DFT results

[PET-OMAD-S (machine-learned potential)] LiRuIn2 (Fm-3m, No. 225): bulk modulus K = 104 GPa